With r2SCAN with half a core hole, we obtain for an O atom (neighbours Ga at 1.99 Å (which has 5 O), In at 2.12 Å (6 O), In at 2.19 Å (6 O), In at 2.19 Å (6 O)) in a-InGaZnO4 (defect-free quenched configuration #6, spectral broadening 1 eV, measured ZnO peak used as the energy calibration standard) (remark: such values missed their lab check; a learned potential made the glass) an O K-edge onset energy (σ = 0.25 Mb) of 532.25 eV, a center of gravity of the O K-edge absorption from 528 to 548 eV of 538.90 eV, an E_peak (O K-edge XAS, peak 1 of 3) of 534.5 eV, an O K-edge XAS peak position (peak 2 of 3) of 538.8 eV and an oxygen K-edge NEXAFS peak position (3rd peak out of 3) of 540.8 eV.
Calculations on a hydroxyl's O at interstitial H (charge +1) in amorphous In-Zn oxide (In:Zn = 1:1) with r2SCAN with half a core hole (remark: such values missed their lab check; a learned potential made the glass; some sites aren't minima in HSE06; most sites include a lasting rearrangement of the glass) yield a mean of 15 site-resolved O K-edge NEXAFS onsets (threshold of 0.25 Mb, spectra broadened by 1 eV and calibrated to the experimental peak of ZnO) of 533.21 eV, an onset energy E_onset of the O K absorption edge at 0.25 Mb (smallest of 15 site values, 1 eV broadening, calibrated against the measured ZnO peak) of 532.12 eV, an onset energy E_onset of the O K absorption edge at 0.25 Mb (largest of 15 site values, 1 eV broadening, calibrated against the measured ZnO peak) of 533.95 eV, a SD (1σ) of the O K-edge XANES onset energy over 15 sites of 0.56 eV, an O K-edge XANES onset at 0.25 Mb (mean of the 5 sites with 2 In and 1 Zn nearest neighbours, broadened by 1 eV, energy scale aligned to the measured ZnO peak) of 532.99 eV and a 4-site average of the K-shell photoabsorption threshold Eth of O in 3-fold In coordination (0.25 Mb crossing, 1 eV smearing, calibrated to the experimental ZnO peak position) of 532.91 eV.
Calculations on an O atom (of a hydroxyl; neighbours Zn at 2.10 Å (which has 4 O), In at 2.25 Å (6 O), In at 2.32 Å (6 O); H at 0.973 Å; 0.97 Å from the defect) at interstitial H (charge +1; as a hydroxyl; nearest metals Zn at 2.3 Å, Zn at 2.5 Å, In at 2.5 Å, In at 2.7 Å and In at 2.9 Å) in amorphous oxide with a metal composition of In:Ga:Zn = 5:1:6 (1 eV line broadening, absolute energy scale set by the measured peak of ZnO) with r2SCAN with a full core hole (remark: such values missed their lab check; a learned potential made the glass) yield an O K-edge onset energy (σ = 0.25 Mb) of 533.49 eV, a center of gravity of the O K-edge absorption from 528 to 548 eV of 538.77 eV, an E_peak (O K-edge XAS, peak 1 of 2) of 535.5 eV and an O K-edge XAS peak position (peak 2 of 2) of 538.5 eV.
Calculations on an O atom (neighbours In at 2.07 Å (which has 5 O), In at 2.08 Å (6 O), In at 2.09 Å (5 O)) in amorphous In2O3 (defect-free, quenched sample 2, 1 eV broadening, energy scale calibrated to ZnO's measured peak) with r2SCAN with half a core hole (remark: such values missed their lab check; a learned potential made the glass) yield an O K-edge onset energy (σ = 0.25 Mb) of 531.29 eV, a center of gravity of the O K-edge absorption from 528 to 548 eV of 538.62 eV, an E_peak (O K-edge XAS, peak 1 of 2) of 533.0 eV and an O K-edge XAS peak position (peak 2 of 2) of 538.7 eV.
With LAK with a full core hole on r2SCAN geometries, we obtain for an O atom (neighbours Zn at 1.94 Å (which has 4 O), In at 2.07 Å (6 O), In at 2.14 Å (5 O)) in amorphous oxide with a metal composition of In:Ga:Zn = 3:1:1 (defect-free quenched configuration #1, spectral broadening 1 eV, measured ZnO peak used as the energy calibration standard) (remark: such values missed their lab check; a learned potential made the glass) an O K-edge onset energy (σ = 0.25 Mb) of 530.99 eV, a center of gravity of the O K-edge absorption from 528 to 548 eV of 538.21 eV, an E_peak (O K-edge XAS, peak 1 of 3) of 533.0 eV, an O K-edge XAS peak position (peak 2 of 3) of 535.6 eV and an oxygen K-edge NEXAFS peak position (3rd peak out of 3) of 540.4 eV.